A sheet of GeSe (+1.5% biaxial strain in its plane) was studied in AM05, where its frequency of the lowest Γ-point optical mode (negative values denote imaginary frequencies) equals 65.25 1/cm.

Within DFT-r2SCAN, SnSiO4 in Cmmm, No. 65 ((001) in-plane biaxial strain of -1%) is found to have a frequency of the lowest Γ-point optical mode (negative values denote imaginary frequencies) of 143.7 1/cm and a mean high-frequency relative permittivity of 3.718.

SnPbSi14 in P-42m was studied in PET-OMat-S (machine-learned potential), where its frequency of the lowest Γ-point optical mode (negative values denote imaginary frequencies) equals 65.59 1/cm.

Within DFT-r2SCAN, Nb2S5 in Pmmn is found to have a frequency of the lowest Γ-point optical mode (negative values denote imaginary frequencies) of 19.12 1/cm.

YZr in P-6m2, No. 187 was studied in PET-MAD-S 1.6 (machine-learned potential), where its frequency of the lowest Γ-point optical mode (negative values denote imaginary frequencies) equals 94.71 1/cm.

BaSbCl in Cc, No. 9 (uniaxial [010] strain of +1.5%) was studied in SevenNet-0+D3(BJ) (machine-learned potential) (remark: doubtful: it relaxed to a cell whose proportions differ from the given one's by over 8%), where its frequency of the lowest Γ-point optical mode (negative values denote imaginary frequencies) equals 33.05 1/cm.

AgIn2 in Fm-3m, No. 225 was studied in PET-OMat-S (machine-learned potential), where its frequency of the lowest Γ-point optical mode (negative values denote imaginary frequencies) equals 99.63 1/cm.

SrCd2Sb2 in P-3m1, No. 164 was studied in DFT-PBEsol, where its frequency of the lowest Γ-point optical mode (negative values denote imaginary frequencies) equals 42.41 1/cm.

α-Ta2C in P-3m1 was studied in PET-MAD-S 1.6 (machine-learned potential), where its frequency of the lowest Γ-point optical mode (negative values denote imaginary frequencies) equals 108.5 1/cm.

CoBi2GeO6 in R3, No. 146 was studied in PET-OMat-S (machine-learned potential), where its frequency of the lowest Γ-point optical mode (negative values denote imaginary frequencies) equals 86.46 1/cm.

Cs2Ge2Cl3I3 in P-4m2, No. 115 was studied in PET-OMAD-S (machine-learned potential), where its frequency of the lowest Γ-point optical mode (negative values denote imaginary frequencies) equals -169.8 1/cm.

Rb2Ca2AsSb in P4mm, No. 99 ((001) in-plane biaxial strain of +0.5%) was studied in MACE-MPA-0 (machine-learned potential), where its frequency of the lowest Γ-point optical mode (negative values denote imaginary frequencies) equals 48.52 1/cm.